TiLaN2 in R-3m; r²SCAN-L; volume per atom 13.0 Å³ per atom
Au2SnGeTe4 in Fmm2, on the lattice of Ag2SnGeTe4; GGA-PBEsol (remark: without LO-TO splitting); highest optical phonon frequency at Γ 207 cm^-1
VNbO5 in Pmn2_1, +1.6% biaxial strain in the (001) plane; DSH; calculated E_gap 4.45 eV
CuPtYLa in Amm2; GGA-PBEsol; electronic density of states near the Fermi level (within about 0.2 eV) 0.780 states/eV per atom; ⟨vF⟩ 3.861 10⁵ m/s; G_VRH 23.06 GPa; Young's modulus (Voigt–Reuss–Hill average) 63.19 GPa; polarization-averaged intraband plasma energy 4.080 eV; direction-averaged ρλ 13.33 10⁻¹⁶ Ω m²
PbO2 (lead(IV) oxide) in C2/m; DFT-LDA (remark: doubtful: it includes the strain energy of another functional's geometry); formation energy -1.15 eV per atom [experimental value: PbO2 (tetragonal, P42/mnm): formation enthalpy -277.4 kJ/mol (298 K)]
PtAuMoTa in Pmmm; r²SCAN; minimum optical phonon frequency ω_min at the Γ point (imaginary modes negative) 73.95 cm^-1
Cd2MgSe3 in P-3m1; r²SCAN; crystallographic density Dx 6.047 g/cm³; mean NN distance 2.798 Å; unit-cell parameter a 3.976 Å; c-axis length 9.748 Å; ⟨dNN⟩ (Se site, 6-fold coordination) 2.813 Å
Cu2Te2S in C2/m; r²SCAN; mean first-shell distance at the Cu site 2.576 Å
In3Ca in Pm-3m; GGA-PBEsol (remark: doubtful); ⟨vF⟩ 9.514 10⁵ m/s
Li2KAsBr6 in R-3; r²SCAN+SOC; volume per atom 31.0 Å³ per atom
NiCu2SiO4 in P2/m, -1.6% uniaxial strain along [001]; HSE; maximum site-projected spin moment 1.709 μB; E_strain 2.218 meV atom⁻¹; uniaxial stress σ (positive in tension) -4.306 GPa
Ga5PSb4 in R3m, on the lattice of In5PSb4; r²SCAN (remark: without LO-TO splitting); highest optical phonon frequency at Γ 277 cm^-1
BiLi2RbBr3Cl3 in P1, +1% biaxial strain in the (100) plane; GW (G0W0 from r²SCAN); calculated smallest valence-to-conduction band gap at the same k-point 5.794 eV
Au2CuAsSe4 in I-42m; GGA-PBEsol; formation energy 0.04 eV per atom
Cu2La2Ba2S4TeSe in Amm2; GGA-PBEsol; highest zone-center phonon frequency of the computed cell 265.5 cm^-1
PbMn2O6 in P-31m; GGA-PBEsol (remark: not the ground state); calculated E_gap 0.00 eV